Simulation summary

LAK ΔSCF on r2SCAN geometries run on amorphous In-Ga-Zn-O (In:Ga:Zn = 5:1:6), O atom (neighbours In at 2.14 Å (which has 5 O), In at 2.14 Å (5 O), In at 2.20 Å (5 O), Zn at 2.33 Å (4 O); 2.58 Å from the defect) at an O vacancy holding two H (charge 0; as two H on metals; the missing O was bonded to 3 In; nearest metals In at 2.0 Å, In at 2.4 Å, In at 2.5 Å, In at 2.6 Å and In at 3.1 Å) (remark: not checked against measurements; a learned potential made the glass; includes a lasting rearrangement of the glass) finished: core-level O 1s binding-energy shift (relative to its element's mean in the defect-free film) = 0.03 eV
PBE0-D3(BJ) on r2SCAN+rVV10 geometries run on a-SiO2, one Ne atom, at the bottleneck of one simulation cell, within a ring of 6 Si and 6 O, centered 2.3 Å from the nearest atom of the unperturbed glass, shortest contact Ne···O 2.51 Å (remark: not checked against measurements; a learned potential made the glass) finished: barrier to permeation (highest point of the easiest path through the glass, relative to the free gas) = 0.41 eV, barrier to diffusion (highest point of the easiest path through the glass, relative to the lowest site) = 0.51 eV
PBE0-D3(BJ)/SMD//B3LYP-D4 run on the aqueous cleavage of the Si-N bond of SiF3-NHSiH3 (a cluster model of silicon nitride) by F⁻ with NH4⁺, 3 further explicit waters, etchant at 1 mol/L, its parts already together, associative path (remark: this method missed its lab check) finished: Gibbs energy of the fourth intermediate relative to the separated reactants (adduct, 25 °C) = -46.0 kJ/mol, Gibbs energy of the fifth transition state relative to the separated reactants (Si-N breaks, 25 °C) = -26.4 kJ/mol, Gibbs energy of the product complex relative to the separated reactants (25 °C) = -49.0 kJ/mol
r2SCAN+rVV10 run on H-capped silicon (100)-(2×1) surface, one H on each atom of the dimers, reaction Hacac → acac* + H* (by O-H scission, opening one of the surface's Si-Si bonds; Hacac = acetylacetone (enol)), cell footprint 1.18 nm² (remark: this method missed its lab check on barriers; the saddle may be that of another motion) finished: activation barrier (from the adsorbed state) = 1.32 eV, transition-state energy (relative to the separated reactants) = 0.93 eV
LAK ΔSCF on r2SCAN geometries run on orthorhombic Hf0.5Zr0.5O2 between W(001) electrodes with 6.0 more O per nm², O atom (bonded to 1 Hf at 2.09 Å and 2 W at 2.09 to 2.14 Å; 1.4 Å outside the electrode's outer plane that the polarization points away from) in a stack (remark: atoms' shifts narrowly missed their lab check; one small model of the interface; the stack has a lower, rebuilt form; the shift's zero is unsure by a few tenths of an eV) finished: core-level O 1s binding-energy shift (relative to the mean line 3 to 5.5 Å from the metal in the orthorhombic Hf0.5Zr0.5O2) = -0.43 eV
transition-state theory on r2SCAN+rVV10 run on β-Si3N4(0001) surface with OH and NH densities of 6.0 and 6.0 nm⁻², respectively, H2 adsorbed on a full inhibitor layer of (dimethylamino)trimethylsilane (bound by SiMe3(NMe2) + H* → SiC3H9* + C2H7N; 2.0 per nm²), surface cell area 1.50 nm², p = 10 Pa (remark: this method missed its lab check on layers' densities and losses; the slab has a lower form) finished: log10 of the equilibrium fractional coverage by the intact molecule, ignoring reactions (250 °C) = -7.1
r2SCAN+rVV10 run on Cl adsorbed on free-standing single-layer GaS (remark: such values missed their lab check) finished: transition level above valence band (+1/0) = 1.15 eV, transition level below conduction band (+1/0) = 1.66 eV, transition level relative to the vacuum level (+1/0) = -5.34 eV, transition level above valence band (0/-1) = 1.67 eV, transition level below conduction band (0/-1) = 1.14 eV, transition level relative to the vacuum level (0/-1) = -4.83 eV
rev-vdW-DF2 run on W in place of one Pt atom 4.6 Å below the Pt(111) surface (remark: run without spin, though it may be magnetic) finished: height of W above the clean surface's top atoms = -4.56 Å, displacement of W from the lattice site = 0.02 Å, distance from W to the nearest Pt = 2.72 Å, Bader charge of W = 1.37 e, largest displacement of a host atom = 0.06 Å
r²SCAN run on amorphous InGaZnO4 (cooled at 3 K/ps), O atom (neighbours Ga at 1.77 Å (which has 4 O), Zn at 1.94 Å (4 O), In at 2.15 Å (5 O); 1.8 Å from the defect) at an O vacancy (charge +2; the missing O was bonded to 1 In, 1 Ga and 1 Zn; nearest metals Ga at 2.2 Å, In at 2.3 Å, Zn at 2.3 Å, Zn at 2.7 Å and Zn at 3.2 Å) (remark: such values missed their lab check; a learned potential made the glass) finished: quadrupole coupling C_Q of ¹⁷O = 4.15 MHz, field-gradient asymmetry η = 0.76
HISS run on beta-Ga2O3 (C2/m), Tc on Ga's site, on the Ga site with 6 O neighbours at a mean 2.00 Å, net spin 1 μB at charge +3 and 2 μB at charge +2, in a metastable form at charge +3 (remark: such values missed their lab check) finished: emission width at 0 K (electron capture at charge +3) = 0.54 eV
PBE0-D3(BJ)//ωB97X-D3(BJ) run on post-reactive complex for Ga(C2H5)3 + BH3 → GaH(C2H5)2 + BH2CH2CH3 (ligand exchange, gas phase), spin multiplicity 1 (remark: not checked against measurements) finished: enthalpy at 298 K relative to the separated reactants = -166.8 kJ/mol
r²SCAN run on amorphous indium-gallium oxide (3:1 In:Ga), O atom (bonded to 1 In and 2 Ga; 3.01 Å from the defect) at an O vacancy holding one H (charge +1; as H on metal; the missing O was bonded to 2 In and 1 Ga; nearest metals Ga at 1.8 Å, In at 2.6 Å, In at 2.6 Å, Ga at 2.9 Å and In at 3.6 Å) (remark: not checked against measurements; a learned potential made the glass; without the cell's charged background, about 0.2 eV higher per unit of positive charge; with the core hole its sign may differ) finished: initial-state O 1s binding-energy shift (relative to its element's mean in the defect-free film) = 0.17 eV, initial-state O 1s binding-energy shift (relative to the same atom without the defect) = -0.04 eV
r2SCAN+rVV10 run on amorphous SiOCN network in which 11% of the atoms are hydrogen (simulation cell Si40O40N18C10H14), one He atom, at the limiting constriction of one cell, ringed by 9 Si, 1 C, 3 N and 5 O atoms, centre 2.14 Å from the nearest atom of the unperturbed matrix, nearest contact He–H at 2.19 Å (remark: the glass is a bond-switching model) finished: length of the hop over the barrier = 8.1 Å, largest net move of an atom of the glass in the hop over the barrier = 0.0 Å, barrier of that single hop from its shallower side (at coarser settings) = 0.31 eV, barrier of that single hop from its deeper side (at coarser settings) = 0.33 eV
HSE06 on r2SCAN+rVV10 geometries run on zirconium substituted on the hafnium site at the 180° domain wall on (010) in ferroelectric Pca2_1 HfO2, with the tetragonal pattern reversed and the polar layers in register, which is locally Pbca, at +1% biaxial strain across the polar axis, charge 0, defect at (0, 0, 0) of the non-polar parent's cell, one defect per 53 Å² of wall, wall moving with oxygen crossing the cation plane (remark: not checked against measurements) finished: barrier for the wall to step through the defect (easier direction) = 0.973 eV, barrier for the wall to step through the defect (harder direction) = 0.976 eV, highest overall climb for the wall to pass the defect (easier direction) = 0.977 eV, highest overall climb for the wall to pass the defect (harder direction) = 0.977 eV, barrier for the same area of wall without the defect = 0.973 eV
ωB97M-V//ωB97X-D3(BJ) run on the gas-phase dissociation Ni(EtCp)2⁺ → Ni(EtCp)⁺ + EtCp (remark: not checked against measurements; a ground state's spin is unsure) finished: dissociation energy at 0 K = 3.89 eV
r2SCAN on r2SCAN+rVV10 geometries run on bare Ir(111), O atom (bonded to C, and to 2 Ir of the surface) of intact adsorbed HCHO, coverage 0.98 per nm² (remark: at best metastable, as a reacted form is lower) finished: Bader charge of O (ground state) = -0.94 e, Bader charge of O (with the core hole, counting its charge) = -0.68 e, adsorbate's gain of Bader electrons with the core hole (which overstates the charge transfer) = 0.77
RPBE on r2SCAN geometries run on NiAl (Pm-3m), Mg migration by the vacancy mechanism, on Al's site, paired with a vacancy of Al (remark: not checked against measurements) finished: solute-vacancy binding energy (positive if they attract) = 0.10 eV
r2SCAN-D4//ωB97X-D3(BJ) run on gas-phase ion-pair formation e⁻ + Ir(CO)(CNMe) → Ir(CNMe)⁻ + CO⁺ + e⁻, CNMe: methyl isocyanide (remark: not checked against measurements; includes a large, rough spin-orbit shift) finished: thermochemical threshold energy at 0 K = 15.40 eV
LAK on r2SCAN geometries run on amorphous In-Ga-Zn oxide (In:Ga:Zn = 2:2:1), O atom (bonded to 1 In, 1 Ga and 2 Zn; 3.71 Å from the defect) at interstitial H (charge +1; as a hydroxyl; nearest metals Zn at 2.4 Å, Zn at 2.6 Å, In at 2.7 Å, In at 2.7 Å and In at 2.8 Å) (remark: such values missed their lab check; a learned potential made the glass) finished: quadrupole coupling C_Q of ¹⁷O = -2.96 MHz
transition-state theory on optB88-vdW//r2SCAN+rVV10 (no better than guessing on published processes) run on pristine Mo(110) compared to a-SiO2 with a surface OH density of 4.1 per nm², initial uptake of bis(tert-butylimido)bis(dimethylamido)molybdenum after the inhibitor aniline (100 Pa; a full layer wherever it stays), precursor supplied at 10 Pa (remark: r2SCAN+rVV10 missed its lab check on sticking probabilities; first steps on ideal surfaces, not a film's selectivity; one patch of a glass that a learned potential made; the slab has a lower form; this approach missed its lab check on selectivity; uptake on Mo(110) is rough; uptake on SiO2 may be too high) finished: log10 of the uptake rate on Mo(110) over that on SiO2 (150 °C) = -17.0, log10 of the uptake rate on Mo(110) over that on SiO2 (250 °C) = -15.7, log10 of the uptake rate on Mo(110) over that on SiO2 (350 °C) = -14.8
binary-encounter-Bethe (BEB) theory on Hartree-Fock orbitals with an ωB97M-V threshold run on gaseous MnI2, name: manganese diiodide (remark: not checked against measurements; its ionization threshold is unsure; Hartree-Fock's electronic state may differ from DFT's) finished: total electron-impact ionization cross section at 10 eV = 0.110 Å², total electron-impact ionization cross section at 12 eV = 1.59 Å², total electron-impact ionization cross section at 15 eV = 4.47 Å², total electron-impact ionization cross section at 20 eV = 7.94 Å², total electron-impact ionization cross section at 30 eV = 11.7 Å², total electron-impact ionization cross section at 50 eV = 13.7 Å²
RPBE//r2SCAN+rVV10 run on Si0.5Ge0.5(100)(2×1) with one H per dimer atom, etch step (*Ge)2(*SiH)GeH + H2O(g) → (*Ge)2(*SiH)Ge(OH) + H2(g) (H2O replacing H), simulation cell with a 1.22 nm² cross-section parallel to the surface (remark: r2SCAN+rVV10 missed its lab check on barriers; one random arrangement of the alloy) finished: activation barrier (from the adsorbed state) = 1.61 eV, transition-state energy (relative to the separated reactants) = 1.70 eV, reverse barrier (from the adsorbed products) = 1.51 eV, overall barrier (largest rise from any state to a later one, desorption included) = 1.70 eV
r2SCAN on r2SCAN+rVV10 geometries run on bare Mo(110) slab, intact adsorbed RuCp2, 0.89 nm⁻² coverage (remark: partly dissociated, with a bond stretched by over 18%) finished: work function with the adsorbate = 3.58 eV
CCSD(T)//PBE0-D3(BJ) run on the gas-phase reaction Ga(dmamp) → Ga + dmamp, dmamp: 1-dimethylamino-2-methyl-2-propoxo (remark: not checked against measurements; the program warned about an electronic state) finished: bond dissociation enthalpy at 298 K = 442.6 kJ/mol
r2SCAN+rVV10 run on GaEt3 adsorbed on hydroxylated anatase TiO2(001), with 4.7 terminal OH per nm², non-dissociative adsorption, θ = 0.78 nm⁻² (remark: the real surface's reconstruction is left out) finished: net Bader charge on the adsorbate = -0.01 e, vacuum level shift on adsorption = -0.03 eV
rev-vdW-DF2 run on SiCl3 adsorbate on W(110) (remark: some starts fell apart, so it may be short-lived) finished: shortest bond from adsorbate Cl to surface W = 2.60 Å, shortest bond from adsorbate Si to surface W = 2.45 Å, longest Cl-Si bond length within the adsorbate = 2.23 Å
r2SCAN+rVV10 run on P42/nmc tetragonal HfO2, Ba on 6.25% of cation sites, compensating O vacancies on 3.12% of O sites, εxx = εyy = +2% referred to the polar phase's (001) plane, this phase's own lowest-energy orientation, one SQS realization, Hf30Ba2O62 (remark: the tetragonal cell is distorted, and is tetragonal only on average) finished: mean Born effective charge of Ba = 2.83 e, mean Born effective charge of Hf = 5.16 e, mean Born effective charge of O = -2.59 e
r2SCAN+rVV10//rev-vdW-DF2 run on reaction H2O* + Cl* → HCl* + OH* on Si-terminated tetragonal MoSi2(112) (remark: the same calculation in rev-vdW-DF2 missed its lab check; a lower minimum lies just before the saddle; the top lies below the separated reactants or products) finished: activation barrier from the separately adsorbed reactants = 0.33 eV
HSE06 on r2SCAN+rVV10 geometries run on polar orthorhombic (Pca21) ZrO2 with Al on 12.5% of the cation sites and Ta on 12.5% of the cation sites, stress-free, one quasi-random Zr24Al4Ta4O64 cell, uniform polarization reversal with the polar and spacer layers swapping roles (remark: not checked against measurements; may be too low, as this method's own top may lie elsewhere) finished: switching barrier = 0.8 meV per formula unit
r²SCAN run on Cl at the Σ7 (21-30)[0001] STGB of Ru (hcp), on Ru sites, solute coverage 3.28 atoms/nm² (remark: the solute changed the boundary's structure) finished: shortest Cl-Ru distance = 2.22 Å, Bader charge of the Cl solute = -0.54 e, expansion normal to the boundary, relative to the clean one = 0.00 Å
r2SCAN + T-matrix and Boltzmann transport run on AlN, C interstitial defect, -2 charge state, 1 × 10²⁰ defects per cm³, excluding scattering by free carriers, isotropic average (remark: this method missed its lab check on dopants that give free carriers; the defect's scattering is probably a little low) finished: reduction of the lattice thermal conductivity at 300 K = 59 %, added thermal resistivity at 300 K = 4.1 m K/kW
r2SCAN+rVV10 run on a free-standing (01-12) film of 8 cation layers cut from α (corundum, R-3c) Al2O3, indexed on a 4.8 × 4.8 × 13.0 Å cell, with 1 NH3 taken up on each face per 24 Å² cell (remark: not checked against measurements) finished: mean bond length in cation layer 1 (counted from the surface, mean of both faces) = 1.882 Å, mean bond length in cation layer 2 (counted from the surface, mean of both faces) = 1.908 Å, mean bond length in cation layer 3 (counted from the surface, mean of both faces) = 1.894 Å, mean bond length in cation layer 4 (counted from the surface, mean of both faces) = 1.899 Å